DFT results

AlMo(PO4)3 [R-3] by DFT-r2SCAN → B0 68 GPa
K2ZnSb(SH)S3 [P-1] by DFT-r2SCAN → formation enthalpy -0.92 eV atom⁻¹
Hf3Si2N6 [R-3m] by DFT-r2SCAN → modulus of rigidity (G) 160 GPa, Young's modulus 401 GPa
Co2TlAs2 [I4/mmm] by DFT-PBEsol → modulus of rigidity (G) 24 GPa, Young's modulus 65 GPa
Ti2CoBeAl2 (1 1 1) surface [Cmcm] by DFT-r2SCAN → specific surface energy 2.09 J m⁻²
Bi2TeO6 (0 1 0) surface [P2_12_12_1] by DFT-r2SCAN → valence band maximum below the vacuum level 5.83 eV
Cs2BaTa2O7 [I4/mmm] by r2SCAN+rVV10 → magnetic moment 0.00 μB per atom
Ba4SrO5 [I4/m] by PBE0 → static k value 52.5
VO(AsO4) [P4/n] by r2SCAN+rVV10 → formation enthalpy -1.91 eV atom⁻¹
RbMnZnAs2 [Cccm] by DFT-r2SCAN → magnetic moment 0.00 μB per atom
CaMnC [P4/mmm] by DFT-r2SCAN → modulus of rigidity (G) 56 GPa, Young's modulus 133 GPa
Ag2HgSnTeS3 [Cm], neutral tellurium vacancy, Te-rich growth conditions by r2SCAN+rVV10 → ΔEf 1.25 eV